| compound | symmetry | case | functional | remark | result |
|---|---|---|---|---|---|
| CrFeF6 | R-3 | - | PBEsol+DMFT | not the ground state | largest lasting moment of a d shell in the paramagnet 4.822 μB; largest instantaneous moment of a d shell 4.839 μB |
| CuNiRhZr | Pmmm | [001] axis strained uniaxially by +1.5% | PBEsol+DMFT | - | largest lasting moment of a d shell in the paramagnet 0.000 μB; largest instantaneous moment of a d shell 1.177 μB; mass enhancement of the quasiparticles 1.058 |
| Ni$_2$LiNaO$_4$ | P-1 | - | PBEsol+DMFT | - | largest lasting moment of a d shell in the paramagnet 1.045 μB; largest instantaneous moment of a d shell 1.382 μB; mass enhancement of the quasiparticles 3.615 |
| W$_3$V | Fm-3m | - | PBEsol+DMFT | - | largest lasting moment of a d shell in the paramagnet 0.089 μB; largest instantaneous moment of a d shell 1.786 μB; mass enhancement of the quasiparticles 1.064 |
| CrCo3 | Pm-3m | - | PBEsol+DMFT | - | largest lasting moment of a d shell in the paramagnet 1.351 μB; largest instantaneous moment of a d shell 2.544 μB; mass enhancement of the quasiparticles 2.138 |
| LaMo5 | P4/mmm | - | PBEsol+DMFT | - | largest lasting moment of a d shell in the paramagnet 0.138 μB; largest instantaneous moment of a d shell 1.802 μB; mass enhancement of the quasiparticles 1.108 |
| GaV$_6$Sb | Pm-3 | - | PBEsol+DMFT | - | largest lasting moment of a d shell in the paramagnet 0.362 μB; largest instantaneous moment of a d shell 1.925 μB; mass enhancement of the quasiparticles 1.372 |
| HfTi2Au9 | P-3m1 | - | PBEsol+DMFT | - | largest lasting moment of a d shell in the paramagnet 1.343 μB; largest instantaneous moment of a d shell 1.972 μB; mass enhancement of the quasiparticles 1.905 |